Computed values

With rev-vdW-DF2, we obtain for Al in place of one Si atom 5.1 Å below the Si/Ti-terminated Ti5Si3(0001) surface a height of Al above the clean surface's top atoms of -5.10 Å, a displacement of Al from the lattice site of 0.04 Å, a distance from Al to the nearest Ti of 2.61 Å, a distance from Al to the nearest Si of 2.90 Å, a Bader charge of Al of -0.92 e and a largest displacement of a host atom of 0.08 Å.

With RPBE, we obtain for regular Hf-O bond near the a-HfO₂/a-InGa₃Zn₂O₈ interface (1.6 Å into the amorphous HfO2 from interface 2, total charge 0, reaction: Hf-O + H2 → Hf-H + H-O) (remark: one path at one site in one model; not checked against measurements) a forward barrier of 0.87 eV, a reverse barrier of 0.29 eV and a reaction energy (final less initial state) of 0.58 eV.

Calculations on an N dangling bond (backed by three Ga) with O in place of the N near the interface of SiO2 on the polar faces of GaN (1.0 Å from the SiO₂/N-face GaN(0001̄) interface (interface 2), on the GaN side) with r²SCAN (remark: one site in one model; shallow levels aren't counted) yield a stable charge across the gap of GaN of 0.00 e.

Calculations on AlCl₃ adsorption on fluorinated β-Ga₂O₃(010) (2.9 F_t and 8.7 F_br per nm²) (coverage 0.73 × 10¹⁴ cm⁻², molecular state) with r²SCAN+rVV10 (remark: the surface is metastable, as it has a lower form) yield a deformation energy of the surface of 0.99 eV, a deformation energy of the adsorbate of 0.57 eV, an interaction energy of the deformed adsorbate and surface of -4.11 eV, a nonlocal dispersion term of the adsorption energy of -0.38 eV, a zero-point energy change on adsorption of 0.05 eV and a highest harmonic wavenumber of the adsorbate of 692 cm-1.

Calculations on SiGe (space group F-43m) doped with Sb to 1.5×10²¹ cm⁻³ (6.25% substitution of Ge) (long-range-ordered alloy, regularly spaced neutral dopants, constrained to the pristine r2SCAN cell, no SO coupling) with HSE06 on r²SCAN geometries (remark: this method missed its lab check) yield a computed change in the band gap (undoped host with as many electrons in jellium) of -0.057 eV.

With r²SCAN, we obtain for bcc Mo(111) with a flat, clean surface (primitive surface cell) (remark: not checked against measurements) a fraction of electrons reflected into another band of 0.46.

Calculations on an O atom (bonded to 1 In and 2 Zn; 3.42 Å from the defect) at interstitial H (charge +1; as a hydroxyl; nearest metals Zn at 2.4 Å, In at 2.5 Å, Zn at 2.6 Å, Ga at 3.3 Å and Ga at 3.7 Å) in low-density a-InGaZnO₄ (ρ = 4.75 g/cm³) with r²SCAN (remark: such values missed their lab check; a learned potential made the glass) yield a quadrupole coupling C_Q of ¹⁷O of 5.75 MHz and a field-gradient asymmetry η of 0.88.

Calculations on a free-standing (100) slab of antipolar orthorhombic (Pbca) HfO₂ with 5 cation layers (10.0 x 5.2 x 5.0 Å reference cell for hkl, uncovered surfaces) with r²SCAN+rVV10 (remark: not checked against measurements) yield an effective coordination number in cation layer 1 (counted from the face with the higher vacuum level) of 5.4, an effective coordination number in cation layer 2 (counted from the face with the higher vacuum level) of 6.8, an effective coordination number in cation layer 3 (counted from the face with the higher vacuum level) of 6.9, an effective coordination number in cation layer 4 (counted from the face with the higher vacuum level) of 6.9 and an effective coordination number in cation layer 5 (counted from the face with the higher vacuum level) of 4.9.

Calculations on SiCl₃F/RhSi(011) (MnP-type, Si-terminated, axes b < a < c) with rev-vdW-DF2 yield a zero-point energy change on adsorption of 0.02 eV, a net Bader charge on the adsorbate of -0.05 e, a work function change on adsorption (one adsorbate per 1.58 nm²) of 0.03 eV and a highest harmonic wavenumber of the adsorbate of 896 cm-1.

With r²SCAN+rVV10, we obtain for one Ar atom in amorphous Si2N2O (at one cell's bottleneck, in a ring of 6 Si, 5 N and 1 O atoms, centred 1.82 Å from the nearest atom of the undisturbed glass, closest contact Ar to N 2.39 Å, at the transition state) (remark: a learned potential made the glass) a Bader charge of Ar of -0.06 e, a largest displacement of an atom of the glass of 0.58 Å and a strain energy of the glass of 1.84 eV.

Calculations on wurtzite GaN with Sc on 41.7% of the cation sites, with the dopants filling adjacent basal planes in turn (stress-free, Ga28Sc20N48 cell, uniform polarization reversal through the layered hexagonal structure) with GGA-PBEsol (remark: the same calculation in r2SCAN+rVV10 missed its lab check; real films switch at far lower fields) yield an intrinsic coercive field from the path's steepest slope (forward) of 19.5 MV/cm and an intrinsic coercive field from the path's steepest slope (backward) of 16.2 MV/cm.

With ωB97M-V/SMD//B3LYP-D4, we obtain for the intermediate in the aqueous cleavage of the Si-C bond of Si(OSiH3)(OH)2-CH3 (a cluster model of a low-k organosilicate) by F⁻ (3 further explicit waters, etchant at 1 mol/L, associative path; at this point: adduct) a Si-C Wiberg bond order (bond to the leaving group) of 0.77, an intrinsic atomic orbital charge on the central Si of 1.80 e, an intrinsic atomic orbital charge on the leaving C of -0.92 e and a Si-F Wiberg bond order (new bond) of 0.42.

With RPBE//r²SCAN+rVV10, we obtain for the reaction Cl(g) + H* → HCl(g) (abstraction by a radical) at a surface Si atom that is rebonded to a step on H-covered Si(001)-2×1 with rebonded SB steps (slab model with a 4.73 nm² lateral cell) (remark: not checked against measurements; an electron probably moves on adsorption; the surface has already gained unpaired spins) an adsorption energy before reaction (negative if bound) of -1.42 eV.

Calculations on a Ga atom (neighbours O at 1.79, 1.85, 1.85 and 2.13 Å; nearest metal Ga at 2.82 Å; 2.05 Å from the defect) at an O vacancy (charge +1; the missing O was bonded to 2 Ga and 2 Zn; nearest metals Ga at 2.0 Å, Ga at 2.1 Å, Zn at 2.5 Å, Zn at 2.7 Å and Ga at 3.1 Å) in amorphous Ga-Zn oxide (Ga:Zn = 5:1) with HSE06 on r²SCAN geometries (remark: not checked against measurements; a learned potential made the glass; this method's Ga and In couplings were 30 to 70% too small in two measured radicals; the isotropic part lacks core polarization; this form is never the stable one in HSE06) yield an isotropic ⁶⁹Ga hyperfine coupling of 98.0 MHz, a principal ⁶⁹Ga hyperfine value (smallest in size) of 95.0 MHz, a principal ⁶⁹Ga hyperfine value (middle in size) of 95.0 MHz and a principal ⁶⁹Ga hyperfine value (largest in size) of 104 MHz.

Calculations on the reaction Hf-O + NH3 → Hf-NH2 + H-O of one molecule with one Hf-O bond in amorphous-phase HfSiO₄ (before reaction, molecule adjacent to a single bond of length 1.93 Å selected for low TS energy, target Hf bound to 6 O, departing O bound to 2 Hf with a bond angle of 144°) with r²SCAN+rVV10 (remark: a learned potential made the glass; other bonds change too) yield a Bader charge of the attacked Hf of 2.56 e, a Bader charge of the leaving O of -1.25 e, a Bader charge of the molecule's N of -1.36 e and a Bader charge of the transferred H of 0.50 e.

Calculations on one scandium atom on free-standing graphene with a double vacancy whose 4 edge atoms are replaced by oxygen with rev-vdW-DF2 on r²SCAN+rVV10 geometries (remark: the same calculation in r2SCAN+rVV10 missed its lab check) yield a binding energy (at its deepest site, against the free atom, positive if bound) of 4.54 eV, an energy relative to the free atom (at the transition state for passing through) of -3.30 eV, an energy relative to an adatom on the pristine sheet (at its deepest site) of -2.99 eV and an energy relative to an adatom on the pristine sheet (at the transition state for passing through) of -1.75 eV.

With r²SCAN with HSE06 band edges + a polaron self-interaction correction, we obtain for F incorporated on the O sublattice in tetragonal lead titanate (1b site, CN = 1 (Ti), d_avg = 1.76 Å) (remark: this method missed its lab check on levels) a zero phonon line (hole capture at charge 0) of 2.52 eV, a relaxation energy (hole capture at charge 0) of 0.77 eV, a mean phonon energy (hole capture at charge 0) of 82 meV, a lower bound on the Huang Rhys factor (hole capture at charge 0) of 9.5, a classical barrier to nonradiative capture (hole capture at charge 0) of 0.99 eV and an emission width at 300 K (hole capture at charge 0) of 0.62 eV.

Calculations on the reaction HI* → H* + I* on Al-terminated θ-CuAl2(001) precovered with 13.7 O per nm² (1.46 nm² cell) with harmonic transition-state theory on r²SCAN+rVV10//rev-vdW-DF2 (remark: the same calculation in rev-vdW-DF2 missed its lab check on clean surfaces' barriers; the layer has a lower arrangement that the search missed; the barrier may be far too high, as the path may not begin at the reactant's lowest pose; the saddle has no imaginary mode on a rigid slab; the surface itself rearranges; counts from the reactant's rearranged layer; the top may be too high, as its layer is in a higher form than the reactant's; may include a further rebuilding of the surface; the saddle is mainly another motion than the bond's breaking) yield a log10 of the reaction probability per collision from the gas (300 °C, if the layer doesn't block it) of -11.4.

Calculations on bis(ethylcyclopentadienyl)ruthenium adsorbed on a full inhibitor layer of aniline (bound by aniline → C6H6N* + ½ H2; 1.9 per nm²), less one molecule per cell, on clean (0001) surface of ruthenium (in-plane cell area 1.57 nm², pressure of the gas 10 Pa) with transition-state theory on optB88-vdW//r²SCAN+rVV10 (remark: not checked against measurements; with estimated vibrations) yield a log10 of the equilibrium fractional coverage by the intact molecule, ignoring reactions (250 °C) of 0.0.

Calculations on a neutral Mg atom interacting with a second neutral Mg atom in vacuum (head-on impact, CM-frame energies, lowest electronic state obtained) with scalar-relativistic PBE0 (remark: not checked against measurements) yield a distance of closest approach (at 1000 eV) of 0.3458 Å and a distance of closest approach (at 3000 eV) of 0.2115 Å.

Calculations on gaseous Ta(NEtMe)3 (name: tris(ethylmethylamido)tantalum) with binary-encounter-Bethe (BEB) theory on Hartree-Fock orbitals with an ωB97M-V threshold (remark: not checked against measurements; Hartree-Fock's electronic state may differ from DFT's) yield a total electron-impact ionization cross section at 50 eV of 35.6 Å², a total electron-impact ionization cross section at 70 eV of 37.4 Å², a total electron-impact ionization cross section at 100 eV of 36.2 Å², a total electron-impact ionization cross section at 200 eV of 28.5 Å², a total electron-impact ionization cross section at 500 eV of 16.7 Å² and a total electron-impact ionization cross section at 1000 eV of 10.1 Å².

Calculations on the etch step HF(g) → F (on 1 Ag) + H (on 3 Ag) (HF breaking its H-F bond) on bare Ag(111) (1.15 nm² cell) with RPBE//r²SCAN+rVV10 (remark: not checked against measurements) yield an activation barrier (from the adsorbed state) of 1.46 eV, a transition-state energy (relative to the separated reactants) of 1.48 eV and a reverse barrier of 0.40 eV.

With transition-state theory on ωB97M-V//r²SCAN+rVV10, we obtain for the reaction SiCl2(g) + H* → SiHCl2* (insertion in a surface bond) at a surface Si atom on H-covered Si(001)-2×1, strained by +1.5% in its plane (slab model with a 2.44 nm² lateral cell) (remark: not checked against measurements) a log10 of the rate constant of crossing the barrier in s⁻¹ (from the adsorbed state, 800 °C) of 8.4 and a log10 of the rate constant of crossing the barrier in s⁻¹ (from the adsorbed state, 1000 °C) of 9.0.

Calculations on a Zn atom (neighbours O at 1.91, 1.94 and 1.96 Å; nearest metal Zn at 2.97 Å; 2.37 Å from the defect) at an O vacancy (charge +1; the missing O was bonded to 4 Zn; nearest metals Zn at 1.9 Å, Zn at 2.1 Å, Zn at 2.3 Å, Zn at 2.4 Å and Zn at 3.4 Å) in amorphous In-Zn oxide (In:Zn = 1:3) with HSE06 on r²SCAN geometries (remark: a learned potential made the glass; the structure isn't a minimum in HSE06; it may ionize in a larger cell; this form is never the stable one in HSE06) yield a net s spin on the atom (in its PAW sphere) of 0.006 electrons, a net p spin on the atom (in its PAW sphere) of 0.007 electrons and a net d spin on the atom (in its PAW sphere) of 0.006 electrons.

With r²SCAN+rVV10, we obtain for butanethiol adsorbed on amorphous SiO₂ bearing 4.1 fluorine atoms per square nanometer (1.45 nm² of surface per supercell) (remark: one patch of a glass that a learned potential made; the slab has a lower form) a change in the cell's dipole moment on adsorption (positive if its positive end points outward) of 0.11 e Å, a zero-point correction to the adsorption energy of 0.03 eV and a harmonic entropy of adsorption (250 °C, 1 bar) of -170 J/(mol K).

With PBE0-D3(BJ)//ωB97X-D3(BJ), we obtain for the gas-phase dissociative ionization e⁻ + IrMeCl → IrCl⁺ + CH3 + 2 e⁻ (remark: not checked against measurements; a ground state's spin is unsure) a thermochemical threshold energy at 0 K of 11.65 eV.

With ωB97M-V//ωB97X-D3(BJ), we obtain for the reactant complex of the gas-phase reaction MoCl5 + Si(OOH)(OSiH3)3 → Mo(OOSi(OSiH3)3)Cl4 + HCl (doublet; second reactant: a molecular model of a hydroperoxide; surface modeled: silica) (remark: not checked against measurements) an enthalpy at 298 K relative to the separated reactants of -71.8 kJ/mol.

With HSE, we obtain for N incorporated on the O sublattice in HZO [#65] (at the 4g position coordinated by 1 Hf and 2 Zr atoms, mean bond length 2.10 Å) (remark: a further charge may be stable; not checked against measurements) a highest stable charge of 5 e and a lowest stable charge of -1 e.

Calculations on an O atom (bonded to 3 In; 3.03 Å from the defect) at an O vacancy (charge +2; the missing O was bonded to 3 In; nearest metals In at 2.2 Å, In at 2.4 Å, In at 2.6 Å, In at 3.2 Å and In at 3.6 Å) in In₂O₃ with an amorphous structure with r²SCAN (remark: such values missed their lab check; a learned potential made the glass) yield a quadrupole coupling C_Q of ¹⁷O of 5.60 MHz and a field-gradient asymmetry η of 0.65.

Calculations on the gas-phase reaction MoOF4 + cyclo[NHSiH2NHSiH2] → MoO(NHSiH2NHSiH2F)F3 (second reactant: a molecular model of a silazane ring of two Si; surface modeled: silicon nitride) with r²SCAN-D4//ωB97X-D3(BJ) (remark: not checked against measurements; the new group bends back onto the metal, which a surface may not allow; a structure keeps a stray imaginary mode) yield a reaction enthalpy at 298 K of -160.2 kJ/mol.

Calculations on the second transition state in the aqueous cleavage of the Si-O bond of Si(OH)F2-OSiH3 (a cluster model of SiO2) by HCl (3 further explicit waters, etchant at 1 mol/L, its parts already together, associative path; at this point: Si-O breaks and H transfer) with B3LYP-D4/C-PCM yield a Si-O distance (bond to the leaving group) of 2.298 Å and a magnitude of the imaginary frequency of 120 cm-1.

With r²SCAN+rVV10, we obtain for a cluster of 3 molybdenum atoms on a (100)-oriented Si₀.₅Ge₀.₅ substrate whose (2×1) surface is passivated with one H per dimer atom (most stable isomer identified, with any surface reaction) (remark: an atom lies within the surface; it reacts with the surface, and a lower structure may well be missing) a shortest Mo-Mo distance within the cluster of 2.38 Å, a shortest distance to a surface H atom of 1.81 Å, a net Hirshfeld spin moment on the cluster of 0.0 μB and an adhesion energy against the free cluster frozen in this shape (positive if bound) of 7.91 eV.